Calculated properties

[DD-r2SCAN] 4H-silicon carbide, defect pair of a F interstitial and Sc incorporated on the Si sublattice, charge-state-specific ground-state geometry (remark: not checked against measurements): relaxation volume for q = +1, EF at the VBM = 18.6 Å^3, trace of the relaxation volume tensor for q = +1, EF at the CBM = 19.1 Å^3, dE_f/dε_∥ ((001) biaxial strain, tension positive, charge state +1, EF = E_VBM) = -447 meV/%, strain derivative of the defect formation energy for uniaxial stress along [100] (tensile strain positive), charge state +1, EF at the VBM, minimum over defect orientations = -183 meV/%, maximum strain derivative of the defect formation energy over orientations, uniaxial tension along [100], charge state +1, Fermi level at the VBM = -169 meV/%
[r2SCAN+rVV10] bare (111)-oriented iridium surface, N atom (bonded to 2 C and W, and to Ir of the surface; one of 2 alike) of intact adsorbed W(NtBu)2(NMe2)2, surface coverage 0.63 nm⁻²: N–C bond length = 1.47 angstrom, N–W bond length = 2.22 angstrom, length of the N-Ir bond to the substrate = 2.13 angstrom, vertical offset Δz from the highest non-H atom of the pre-adsorption surface = 2.2 angstrom
[transition-state theory with Eckart tunneling on r2SCAN-D4//ωB97X-D3(BJ)] gas-phase abstraction Rh(EtCp)(chd) + H → Rh(cyclo[CH2CHCHCHCHCH])(EtCp) + H2, chd: 1,3-cyclohexadiene (remark: not checked against measurements): log₁₀[k∞(100 °C)/(cm³ molec⁻¹ s⁻¹)] = -8.8, log₁₀[k∞(200 °C)/(cm³ molec⁻¹ s⁻¹)] = -9.0, log₁₀[k∞(300 °C)/(cm³ molec⁻¹ s⁻¹)] = -9.2, log₁₀[k∞(400 °C)/(cm³ molec⁻¹ s⁻¹)] = -9.4
[RPBE] O diffusion along the coincidence interface of Ir(111) with Ti-terminated TiN(111), matched at 16:13 surface cells, rotated by 13.9°, TiN strained by 0.8% and 0.8% (remark: the same calculation in r2SCAN missed its lab check; an idealized interface; metastable, as the host can rebuild around the defect): excess energy of O on a substitutional site over the most favorable O configuration there = 0.37 eV